Computed values

crystal & space group & case & method & remark & result & measured \\
\hline
TaNb2MoS8 & P-6m2 & +1.5% axial strain in the [1-100] direction & r²SCAN+D3(BJ) & - & density of electronic states g(E) within roughly 0.4 eV on either side of the Fermi level 0.511 states/eV per atom; E_strain 2.216 meV atom⁻¹; uniaxial normal stress (compression negative) 2.549 GPa & - \\
Pt9LiAg2 & P-3m1 & (0001) plane strained biaxially by -1.6% & DFT-PBEsol & - & density of electronic states g(E) within roughly 0.4 eV on either side of the Fermi level 0.758 states/eV per atom; E_strain 10.16 meV atom⁻¹; average in-plane stress (tensile positive) -7.046 GPa & - \\
Ir2Rh4Al3Ga3 & Pmmm & +2.4% axial strain in the [100] direction & DFT (LDA) & doubtful: the average over energy may be far from the value at the Fermi level itself, and can even change the other way & density of electronic states g(E) within roughly 0.4 eV on either side of the Fermi level 0.346 states/eV per atom & - \\
Nb4Mo8IrRh3 & Cm & (001) plane strained biaxially by +1.5% & DFT-HSE06 & - & density of electronic states g(E) within roughly 0.4 eV on either side of the Fermi level 0.746 states/eV per atom; E_strain 11.71 meV atom⁻¹; average in-plane stress (tensile positive) 7.742 GPa & - \\
Pt4NiAg & P4/mmm & non-spin-polarized & BEEF-vdW & - & density of electronic states g(E) within roughly 0.4 eV on either side of the Fermi level 1.269 states/eV per atom & - \\
CaPdGa4 & Cmcm & - & DFT-r2SCAN & - & density of electronic states g(E) within roughly 0.4 eV on either side of the Fermi level 0.309 states/eV per atom & - \\
Ta8Nb3 & C2/m & at 1.5 GPa & DFT-r2SCAN & - & density of electronic states g(E) within roughly 0.4 eV on either side of the Fermi level 1.283 states/eV per atom & - \\
MnAu & Pm-3m & - & rMS-RPBEl & doubtful: the cell's symmetry or starting geometry may have kept it from a lower structure & density of electronic states g(E) within roughly 0.4 eV on either side of the Fermi level 0.459 states/eV per atom; largest atomic spin magnetic moment 4.027 Bohr magnetons & MnAu (body-centred tetragonal, c/a < 1, P4/mmm): ordered moment 4.2 μB (for Mn) \\
W2Fe6SiGe3 & I4mm & -2.4% biaxial strain in the (001) plane & DFT-r2SCAN & - & density of electronic states g(E) within roughly 0.4 eV on either side of the Fermi level 0.575 states/eV per atom; E_strain 19.90 meV atom⁻¹; average in-plane stress (tensile positive) -11.53 GPa & - \\
Al6N2P3Sb & Pm & - & DFT-PBEsol & - & density of electronic states g(E) within roughly 0.4 eV on either side of the Fermi level 0.100 states/eV per atom & - \\
Nb4W2Si3Ge & Immm & - & DFT-PBEsol & - & density of electronic states g(E) within roughly 0.4 eV on either side of the Fermi level 0.598 states/eV per atom; energy per atom referenced to the Amm2 atomic arrangement -0.673 meV atom⁻¹ & - \\
Ti5VFe6 & Immm & - & v2-sregTM & - & density of electronic states g(E) within roughly 0.4 eV on either side of the Fermi level 0.755 states/eV per atom; largest atomic spin magnetic moment 0.023 Bohr magnetons & - \\
In6N3PAs2 & P3m1 & - & DFT-PBEsol & - & density of electronic states g(E) within roughly 0.4 eV on either side of the Fermi level 0.132 states/eV per atom & - \\
Ti3VSe8 & P-3m1 & - & r²SCAN+rVV10 & - & density of electronic states g(E) within roughly 0.4 eV on either side of the Fermi level 0.390 states/eV per atom; near-EF spin polarization 36.11 %; largest atomic spin magnetic moment 1.396 Bohr magnetons & - \\
Y2C3 & I-43d & at 4 GPa & DFT-r2SCAN & - & density of electronic states g(E) within roughly 0.4 eV on either side of the Fermi level 0.335 states/eV per atom & - \\
Co9ZnGa2 & P4/mmm & -4.5% biaxial strain in the (001) plane & PBEsol+SOC & - & density of electronic states g(E) within roughly 0.4 eV on either side of the Fermi level 1.411 states/eV per atom; largest atomic spin magnetic moment 1.535 Bohr magnetons; magnitude of the largest atomic orbital magnetic moment 0.098 Bohr magnetons & - \\